Task: estimate the HISS result for O vacancy with 2 added F atoms near the amorphous HfO2/amorphous InGaZnO4 interface (0.0 Å deep in a-HfO2, measured from interface 1) (remark: one site in one model; includes a wider rearrangement of the stack; a lower structure may be missing; not checked against measurements).
Answer: binding energy of 2 F relative to free atoms (positive = bound), in charge state +2 before and after 5.86 eV, total detachment energy of 2 F to free atoms, Fermi level at the valence band edge of amorphous InGaZnO4 5.86 eV, energy released on binding 2 free F atoms, for E_F at mid-gap of amorphous InGaZnO4 5.86 eV and E_b relative to 2 free F atoms (positive if bound), E_F at the CBM of a-InGaZnO4 8.65 eV

Task: estimate the DD-r2SCAN result for Ir on Hf's site in monoclinic HfO2 in P21/c (net spin 1 μB at charge -4 and 0 μB at charge -5, in a metastable form at charge -5) (remark: one charge is never the lowest (negative U); an unsure charge correction; the host also self-traps holes; such values missed their lab check).
Answer: vertical PL energy, valence band hole captured by the defect at q = -5 4.43 eV

Q: What does r2SCAN with spin–orbit coupling + Boltzmann transport with a constant mean free path give for WC-type ZrTe (r2SCAN-relaxed structure) (remark: the same calculation in r2SCAN missed its lab check; its Fermi surface is small, so slight doping could change this greatly; a component's sign depends on the scattering that is assumed)?
A: The ordinary Hall coefficient R_0 at 295 K in a weak field parallel to a (negative for electron-like carriers) is 191 ×10⁻¹⁰ m³/C, the normal Hall coefficient at 295 K in a weak magnetic field parallel to c (negative for n-type conduction) is 0.923 ×10⁻¹⁰ m³/C and the ordinary Hall effect (OHE) coefficient averaged over orientations at 295 K (weak field, negative for electrons) is 128 ×10⁻¹⁰ m³/C.

Task: estimate the HSE06 on r2SCAN geometries result for an In atom (neighbours O at 2.08, 2.13, 2.16, 2.19 and 2.19 Å; nearest metal Zn at 3.12 Å; 4.81 Å from the defect) at an O vacancy (charge +1; the missing O was bonded to 1 In and 2 Ga; nearest metals Ga at 1.8 Å, In at 2.0 Å, Ga at 2.2 Å, Zn at 3.4 Å and In at 3.6 Å) in amorphous indium gallium zinc oxide with an atomic ratio of In:Ga:Zn = 2:1:1 (remark: a learned potential made the glass; this form is never the stable one in HSE06).
Answer: s-channel spin population in the atom's projector augmented-wave sphere 0.004 electrons, p component of the local spin magnetization in the PAW sphere 0.002 electrons and d contribution to the atomic spin moment inside the PAW sphere 0.000 electrons

Q: What does optB88-vdW//rev-vdW-DF2 give for the reaction Ru(EtCp)(dmpd)* → Ru(EtCp)* + dmpd* on Ru(0001) precovered with 1.3 dmpd per nm² (1.59 nm² cell, dmpd: 2,4-dimethylpentadienyl) (remark: the same calculation in rev-vdW-DF2 missed its lab check on clean surfaces' barriers; only an estimate, as no saddle converged)?
A: The activation energy (E_a) relative to the adsorbed reactant state is 1.20 eV.

Task: estimate the rev-vdW-DF2 result for cyclo[CH2CH2CH2CH2CH] adsorbed on Mo/N-terminated β-Mo2N(001).
Answer: total net Bader charge summed over the adsorbate atoms -0.40 e, ΔΦ (after minus before adsorption) at one adsorbate per 1.08 nm² -0.50 eV and highest unscaled harmonic adsorbate frequency ω_max 2997 cm^-1

Task: estimate the HSE06+D3(BJ)//r2SCAN+rVV10 result for Ir_2 adsorbed on Cl-covered α-cristobalite SiO2(101) (4.9 Cl/nm²) (most stable cluster geometry obtained, surface reaction not included) (remark: the same calculation in r2SCAN+rVV10 missed its lab check; an atom lies within the surface; rests on an intact structure that is metastable against reacting with the surface).
Answer: energy gain per atom on clustering of isolated adatoms (positive if clustering is favourable) 0.84 eV, energy cost of splitting off one atom as an isolated adatom 1.69 eV and average binding energy per atom of the supported cluster, free-atom reference (positive = bound) 2.39 eV

Task: estimate the r²SCAN result for the Σ35 (513)[11-2] symmetric tilt grain boundary in fcc Rh.
Answer: nearest-neighbour Rh–Rh spacing (minimum) 2.50 Å

Q: What does RPBE-D3//r2SCAN+rVV10 give for acetic acid adsorbed on 4H-SiC(0001), with one H on each top Si atom (not dissociated, surface concentration 1.02E14 cm-2) (remark: not checked against measurements)?
A: The adsorption energy (negative if bound) is -0.23 eV.

Q: What does transition-state theory on optB88-vdW//r2SCAN+rVV10 (no better than guessing on published processes) give for the initial uptake of RuO4 with no inhibitor on H-passivated Si(100)-2×1 surface (one H per dimer atom) relative to amorphous SiO2 with 4.1 OH groups per nm² (10 Pa precursor partial pressure) (remark: r2SCAN+rVV10 missed its lab check on sticking probabilities; first steps on ideal surfaces, not a film's selectivity; one patch of a glass that a learned potential made; the limits are for a further step that takes 1 s or no time; the slab has a lower form; this approach missed its lab check on selectivity; uptake on H-terminated Si may be too high)?
A: The lower limit of log₁₀[r_uptake(H-terminated Si)/r_uptake(SiO2)] at 150 °C is 10.1, the lower limit of log₁₀[r_uptake(H-terminated Si)/r_uptake(SiO2)] at 250 °C is 9.0, the lower limit of log₁₀[r_uptake(H-terminated Si)/r_uptake(SiO2)] at 350 °C is 8.2, the upper limit at 150 °C of log10(uptake rate on H-terminated Si / uptake rate on SiO2) is 22.2, the upper limit at 250 °C of log10(uptake rate on H-terminated Si / uptake rate on SiO2) is 21.1 and the upper limit at 350 °C of log10(uptake rate on H-terminated Si / uptake rate on SiO2) is 20.3.

Task: estimate the PBE0-D3(BJ) on r2SCAN+rVV10 geometries result for the reaction Si-O + H2O → Si-OH + H-O of one molecule with one Si-O bond in a-La2Si2O7 (for the bond with the lowest-energy transition state found) (remark: barely checked against measurements; a learned potential made the glass; probably about 0.2 eV too low, to judge by coupled cluster on molecules; the search is unsure in glasses with a metal; the attacked bond doesn't fully break; includes the molecule's move from another atom, where it may react more easily).
Answer: activation energy relative to the molecule's lowest-energy state next to the bond 0.55 eV

Q: What does HSE06 ΔSCF on r2SCAN geometries give for O on N's site next to O on N's site in wurtzite AlN in P63mc (charge -2, atom: O with 3 Al at 1.72 to 1.84 Å, part of the defect) (remark: such values missed their lab check)?
A: The ΔE_B(O 1s) relative to O_N (q = +1) is -4.61 eV.

Task: estimate the ωB97M-V/SMD//B3LYP-D4 result for the aqueous cleavage of the Ge-O bond of Ge(OH)3-OH by H3PO4 (3 further explicit waters, etchant at 1 mol/L, associative path) (remark: this method missed its lab check).
Answer: largest free energy barrier at 25 °C measured from the reactants or any preceding minimum 38.7 kJ mol⁻¹, log10 of the pseudo-first-order Eyring rate constant per bond in s⁻¹ at 25 °C and 1 mol/L etchant 6.0 and log_10 of the second-order transition-state theory rate constant per bond in M⁻¹ s⁻¹ (25 °C, dilute limit) 6.0

Q: What does r²SCAN give for a Ga atom (bonded to 4 O at 1.82 to 1.86 Å) (the lower in coupling of 2 such) in amorphous indium gallium zinc oxide with an atomic ratio of In:Ga:Zn = 1:3:2 (quenched structure 4, no defects) (remark: such values missed their lab check; a learned potential made the glass)?
A: The C_Q(⁷¹Ga) is 8.4 MHz and the η_Q is 0.39.

Task: estimate the r2SCAN+rVV10 result for anatase TiO2 co-doped with 1 Be on Ti and 2 F on O sites per 8 formula units (most favorable arrangement found, P1 symmetry, no external stress) (remark: not checked against measurements).
Answer: ECN of Be 3, largest beryllium shift from the ideal position 0.90 Å, largest oxygen shift from the ideal position 0.25 Å and largest fluorine shift from the ideal position 0.28 Å

Q: What does HSE06 on r2SCAN geometries give for a Ga atom (bonded to 5 O at 1.91 to 1.98 Å) in InGaZnO4 quenched into the amorphous state at 3 K ps⁻¹ (quenched structure 4, no defects) (remark: such values missed their lab check; a learned potential made the glass; the sign means little, as η is near 1)?
A: The C_Q(⁷¹Ga) is 10.3 MHz.

Q: What does r²SCAN give for an In atom (bonded to 6 O; 3.59 Å from the defect) at interstitial H (charge -1; as H on metal; nearest metals Zn at 1.7 Å, In at 2.0 Å, Zn at 3.0 Å, In at 3.0 Å and Zn at 3.5 Å) in amorphous indium gallium zinc oxide with an atomic ratio of In:Ga:Zn = 2:1:3 (remark: such values missed their lab check, which had only other elements; a learned potential made the glass; usually not the lowest form at this charge)?
A: The ¹¹⁵In quadrupolar coupling constant C_Q is 105 MHz and the η_Q is 0.52.

Q: What does ωB97M-V//ωB97X-D3(BJ) give for the gas-phase dissociation HfCpCl → HfCl + Cp (remark: not checked against measurements; a ground state's spin is unsure; spin-contaminated)?
A: The dissociation energy at 0 K is 4.63 eV.

Q: What does harmonic transition-state theory on r2SCAN+rVV10//rev-vdW-DF2 give for the PF dissociation step (PF* → F* + P*) on IrSi(011) with Si termination in the b < a < c setting (remark: the same calculation in rev-vdW-DF2 missed its lab check on barriers)?
A: The log10 k_fwd (s⁻¹) at 200 °C is 10.0, the log10 k_fwd (s⁻¹) at 300 °C is 10.5, the log10 k_fwd (s⁻¹) at 400 °C is 10.8 and the log10 of the reverse reaction rate per site in s⁻¹ at unit coverages and 300 °C is 0.1.

Q: What does r2SCAN-D4//ωB97X-D3(BJ) give for the electron-induced loss of a singly charged hydrogen cation from gas-phase RhH(PF3) leaving neutral Rh(PF3) and 2 free electrons (remark: not checked against measurements)?
A: The thermochemical reaction threshold ΔE(0 K) is 16.49 eV.

Q: What does r²SCAN give for B on Mg's site next to Na on Mg's site in MgO in Fm-3m (charge 0, Cs symmetry, atom: the defect's B, with 3 O, 1 Na and 2 Mg as neighbours)?
A: The largest eigenvalue of the on-site force-constant matrix (all other atoms held fixed) is 44.4 eV/Å², the second-largest eigenvalue of the single-atom Hessian (all other atoms frozen) is 37.1 eV/Å² and the lowest eigenvalue of the single-atom Hessian (all other atoms frozen) is 17.2 eV/Å².

Task: estimate the r2SCAN+rVV10 result for Be-substituted Zn0.67Mg0.33O in the rocksalt structure (Be cation-site fraction 8.33%) (unstressed, disorder represented by a single Zn28Mg16Be4O48 quasirandom cell) (remark: not checked against measurements).
Answer: lattice constant a 4.221 Å

Q: What does PBEsol give for ZrO2:Ba (Pca2₁, 9.38% cation-site substitution, 4.69% of O sites vacant for charge balance) (unstressed, disorder represented by a single Zr29Ba3O61 quasirandom cell) (remark: the polar phase is strongly distorted)?
A: The average clamped static dielectric constant is 29.6, the low-frequency dielectric constant along [100], the long axis, at constant strain is 26.7, the ε_22^S (static) is 29.1 and the ε_33^S (static, polar axis c) is 33.0.

Q: What does r2SCAN ΔSCF on r2SCAN+rVV10 geometries give for a surface Al atom (bonded to 5 O; 1.5 Å below the adsorbate-free surface's top heavy atom; one of 2 alike) beside the adsorbed product of the step HfCl3* → HfCl2* + Cl* (earlier: HfCl4 dissociates at its bond to Cl) on bare α-Al2O3(0001) (coverage 0.73 per nm²) (remark: its lab check passed, but had no case like this; the product may have lower forms)?
A: The Al 2p3/2 relative binding energy (substrate line set to zero) is 0.19 eV, the initial-state contribution to the Al 2p3/2 core-level shift relative to the substrate peak is 0.04 eV and the core-hole screening contribution to the Al 2p3/2 BE shift relative to the substrate signal is 0.15 eV.

Task: estimate the one-shot HSE06 on r2SCAN+rVV10 orbitals and geometries result for a vacuum-separated Hf0.5Zr0.5O2 (111) slab containing 5 cation layers and constructed from the monoclinic structure (space group P21/c) (alternating Hf and Zr planes, +1.5% biaxial strain, clean surfaces) (remark: not checked against measurements).
Answer: E_surf (mean of both faces, relative to the equally strained crystal) 1.36 J m-2, relative energy (unstrained monoclinic P21/c bulk taken as zero) 439.3 meV per cation and relative energy of the identically strained bulk counterpart (unstrained monoclinic P21/c bulk taken as zero) 12.1 meV per cation

Q: What does rev-vdW-DF2 give for the reaction NH3* → NH2* + H* on Mo(110) precovered with 8.0 O per nm² (1.12 nm² cell)?
A: The stretched N-H bond length in the TS geometry (bond breaking) is 1.39 Å, the ν_imag of the transition state (magnitude, slab frozen) is 1316 cm^-1, the q_ads(TS), net Bader charge is -0.24 e and the ZPE correction to E_a,fwd is -0.17 eV.

Q: What does HSE06 give for LaIr3 in R-3m (r2SCAN-relaxed structure)?
A: The mean Fermi velocity v_F is 3.57 ×10⁵ m/s.

Q: What does r2SCAN+rVV10 give for P21/c ZrO2 with 3.12% of the cations replaced by Ba and 6.25% by Nb (unstressed, disorder represented by a single Zr29Nb2BaO64 quasirandom cell)?
A: The β is 98.7 degrees and the average volume per cation is 35.20 Å³.

Task: estimate the PBE0-D3(BJ)//ωB97X-D3(BJ) result for the intermediate complex on the reactant side of the transition state for the gas-phase insertion SiH(CH3)3 + SiH2 → CH3Si(CH3)2SiH3 (in the singlet electronic state) (remark: not checked against measurements).
Answer: enthalpy relative to the separated reactants at 298 K -85.6 kJ mol⁻¹

Q: What does HSEsol give for Li incorporated on the Be sublattice in bromellite (BeO) (global-minimum configuration found for each charge state) (remark: not checked against measurements)?
A: The ΔV_rel (q = +1, E_F = E_V) is 6.2 Å³, the charge-state +1 relaxation volume, Fermi level pinned to the conduction band edge is 14.1 Å³, the dE_f/dε_∥ ((001) biaxial strain, tension positive, charge state +1, E_F = E_VBM) is -116 meV/%, the strain derivative of the defect formation energy for uniaxial stress along [100] (tensile strain positive), charge state +1, E_F at the VBM, minimum over defect orientations is -71 meV/% and the maximum strain derivative of the defect formation energy over orientations, uniaxial tension along [100], charge state +1, Fermi level at the VBM is -29 meV/%.

Task: estimate the B2GP-PLYP-D3(BJ)//ωB97X-D3(BJ) result for gaseous W(O)Me2 (name: dimethyloxotungsten) (remark: a ground state's spin is unsure).
Answer: electronic energy difference (singlet minus triplet) 0.01 eV

Q: What does ωB97M-V//ωB97X-D3(BJ) give for the gas-phase reaction Si(OCH3)3(CH2CH2CH3) + HOSiH2OSiH2OH → Si(OCH3)2(CH2CH2CH3)(OSiH2OSiH2OH) + CH3OH (second reactant: a molecular model of a pair of neighbouring silanols; surface modeled: silica) (remark: not checked against measurements)?
A: The enthalpy change of the reaction at 298 K is -43.8 kJ mol⁻¹, the reaction Gibbs energy Δ_rG at 100 °C and 1 bar is -28.3 kJ mol⁻¹, the reaction Gibbs energy Δ_rG at 200 °C and 1 bar is -23.9 kJ mol⁻¹, the reaction Gibbs energy Δ_rG at 300 °C and 1 bar is -19.4 kJ mol⁻¹ and the reaction Gibbs energy Δ_rG at 400 °C and 1 bar is -14.8 kJ mol⁻¹.